Computed values

According to r2SCAN meta-GGA, N2WZn (P6_3mc) has an average on-site harmonic force constant for zinc of 165 N/m, an average on-site harmonic force constant for tungsten of 621 N/m and an average on-site harmonic force constant for nitrogen of 301 N/m.
At the r2SCAN meta-GGA level, MgMo2O7 (magnesium dimolybdate) (P2_1/c) shows an average on-site harmonic force constant for magnesium of 155 N/m, an average on-site harmonic force constant for molybdenum of 976 N/m and an average on-site harmonic force constant for oxygen of 284 N/m.
At the r2SCAN meta-GGA level, ZnInGaO4 (indium gallium zinc oxide) (R3m) shows an average on-site harmonic force constant for zinc of 169 N/m, an average on-site harmonic force constant for indium of 265 N/m, an average on-site harmonic force constant for gallium of 307 N/m and an average on-site harmonic force constant for oxygen of 210 N/m.
According to r2SCAN meta-GGA, GeNb2O6 (Cc) has an average on-site harmonic force constant for germanium of 171 N/m, an average on-site harmonic force constant for niobium of 487 N/m and an average on-site harmonic force constant for oxygen of 210 N/m.
According to r2SCAN meta-GGA, InTaO4 (indium tantalate) (C2/m) has an average on-site harmonic force constant for indium of 285 N/m, an average on-site harmonic force constant for tantalum of 592 N/m and an average on-site harmonic force constant for oxygen of 242 N/m.
At the r2SCAN+rVV10 level, AgAlP2S6 (C2) shows an average on-site harmonic force constant for silver of 28 N/m, an average on-site harmonic force constant for aluminum of 116 N/m, an average on-site harmonic force constant for phosphorus of 371 N/m and an average on-site harmonic force constant for sulfur of 154 N/m.
According to r2SCAN+rVV10, h-BN (P63/mmc) has an average on-site harmonic force constant for boron of 632 N/m and an average on-site harmonic force constant for nitrogen of 655 N/m.
According to r2SCAN meta-GGA, FeAl3 (iron trialuminide) (P4_2/mnm) has an average on-site harmonic force constant for iron of 274 N/m and an average on-site harmonic force constant for aluminum of 142 N/m.
According to r2SCAN meta-GGA, Ag2La (Imma) has an average on-site harmonic force constant for lanthanum of 55 N/m and an average on-site harmonic force constant for silver of 66 N/m.
At the r2SCAN meta-GGA level, Ba3O18P4V2 (P-1) shows an average on-site harmonic force constant for barium of 80 N/m, an average on-site harmonic force constant for vanadium of 579 N/m, an average on-site harmonic force constant for phosphorus of 975 N/m and an average on-site harmonic force constant for oxygen of 328 N/m.
At the r2SCAN meta-GGA level, PtSi3Y2 (P6/mmm) shows an average on-site harmonic force constant for yttrium of 103 N/m, an average on-site harmonic force constant for platinum of 184 N/m and an average on-site harmonic force constant for silicon of 182 N/m.
At the r2SCAN+U level, GeVO4 (I41md) shows an average on-site harmonic force constant for germanium of 386 N/m, an average on-site harmonic force constant for vanadium of 358 N/m and an average on-site harmonic force constant for oxygen of 262 N/m.
At the r2SCAN+rVV10 level, chalcopyrite zinc tin arsenide (I-42d) shows an average on-site harmonic force constant for zinc of 103 N/m, an average on-site harmonic force constant for tin of 170 N/m and an average on-site harmonic force constant for arsenic of 158 N/m.
At the r2SCAN meta-GGA level, K2MgO6Se2 (R-3m) shows an average on-site harmonic force constant for potassium of 40 N/m, an average on-site harmonic force constant for magnesium of 138 N/m, an average on-site harmonic force constant for selenium of 603 N/m and an average on-site harmonic force constant for oxygen of 223 N/m.
According to r2SCAN+U, NiNb2O6 (Pbcn) has an average on-site harmonic force constant for nickel of 179 N/m, an average on-site harmonic force constant for niobium of 507 N/m and an average on-site harmonic force constant for oxygen of 228 N/m.
At the r2SCAN+U level, AlCr2GaO6 (R3) shows an average on-site harmonic force constant for gallium of 278 N/m, an average on-site harmonic force constant for aluminum of 293 N/m, an average on-site harmonic force constant for chromium of 396 N/m and an average on-site harmonic force constant for oxygen of 262 N/m.
At the r2SCAN meta-GGA level, H8Mg2Na2Ru (Pbam) shows an average on-site harmonic force constant for sodium of 38 N/m, an average on-site harmonic force constant for magnesium of 103 N/m, an average on-site harmonic force constant for ruthenium of 511 N/m and an average on-site harmonic force constant for hydrogen of 77 N/m.
According to r2SCAN+U, CoH2Na2O6P2 (P2_12_12_1) has an average on-site harmonic force constant for sodium of 48 N/m, an average on-site harmonic force constant for cobalt of 170 N/m, an average on-site harmonic force constant for hydrogen of 156 N/m, an average on-site harmonic force constant for phosphorus of 983 N/m and an average on-site harmonic force constant for oxygen of 331 N/m.
At the r2SCAN meta-GGA level, EuSn (Cmcm) shows an average on-site harmonic force constant for europium of 57 N/m and an average on-site harmonic force constant for tin of 80 N/m.
According to r2SCAN meta-GGA, Mg5Pt10Si16 (F-43m) has an average on-site harmonic force constant for magnesium of 62 N/m, an average on-site harmonic force constant for platinum of 189 N/m and an average on-site harmonic force constant for silicon of 183 N/m.
According to r2SCAN meta-GGA, GeRu2Zr (Fm-3m) has an average on-site harmonic force constant for ruthenium of 202 N/m, an average on-site harmonic force constant for zirconium of 248 N/m and an average on-site harmonic force constant for germanium of 127 N/m.
At the r2SCAN meta-GGA level, BeCdS2 (P-4m2) shows an average on-site harmonic force constant for cadmium of 114 N/m, an average on-site harmonic force constant for beryllium of 103 N/m and an average on-site harmonic force constant for sulfur of 150 N/m.
According to r2SCAN+U, Mg14MnO16V (P4/mmm) has an average on-site harmonic force constant for magnesium of 184 N/m, an average on-site harmonic force constant for manganese of 194 N/m, an average on-site harmonic force constant for vanadium of 293 N/m and an average on-site harmonic force constant for oxygen of 193 N/m.
At the r2SCAN meta-GGA level, Ba3In2O5Se (P4/mmm) shows an average on-site harmonic force constant for barium of 88 N/m, an average on-site harmonic force constant for indium of 285 N/m, an average on-site harmonic force constant for oxygen of 139 N/m and an average on-site harmonic force constant for selenium of 51 N/m.
At the r2SCAN+rVV10 level, Ag2HgS4Sn (I-42m) shows an average on-site harmonic force constant for silver of 49 N/m, an average on-site harmonic force constant for mercury of 63 N/m, an average on-site harmonic force constant for tin of 213 N/m and an average on-site harmonic force constant for sulfur of 124 N/m.
According to r2SCAN meta-GGA, KLi6IrO6 (R-3m) has an average on-site harmonic force constant for potassium of 45 N/m, an average on-site harmonic force constant for lithium of 96 N/m, an average on-site harmonic force constant for iridium of 647 N/m and an average on-site harmonic force constant for oxygen of 188 N/m.
According to r2SCAN meta-GGA, Np(P2S6)2 (I41/a) has an average on-site harmonic force constant for neptunium of 163 N/m, an average on-site harmonic force constant for phosphorus of 369 N/m and an average on-site harmonic force constant for sulfur of 161 N/m.
According to r2SCAN meta-GGA, CrPTi (P-62m) has an average on-site harmonic force constant for titanium of 173 N/m, an average on-site harmonic force constant for chromium of 246 N/m and an average on-site harmonic force constant for phosphorus of 247 N/m.
At the r2SCAN meta-GGA level, La(H2PO2)3 (lanthanum hypophosphite) (P-1) shows an average on-site harmonic force constant for lanthanum of 197 N/m, an average on-site harmonic force constant for hydrogen of 151 N/m, an average on-site harmonic force constant for phosphorus of 896 N/m and an average on-site harmonic force constant for oxygen of 327 N/m.
At the r2SCAN+rVV10 level, SbBrO2F6 (P2/c) shows an average on-site harmonic force constant for antimony of 795 N/m, an average on-site harmonic force constant for bromine of 607 N/m, an average on-site harmonic force constant for oxygen of 280 N/m and an average on-site harmonic force constant for fluorine of 154 N/m.
According to r2SCAN+rVV10, Nd3Te4 (I-43d) has an average on-site harmonic force constant for neodymium of 64 N/m and an average on-site harmonic force constant for tellurium of 83 N/m.
At the r2SCAN meta-GGA level, shandite-type Pd3S2Tl2 shows an average on-site harmonic force constant for palladium of 116 N/m, an average on-site harmonic force constant for thallium of 58 N/m and an average on-site harmonic force constant for sulfur of 137 N/m.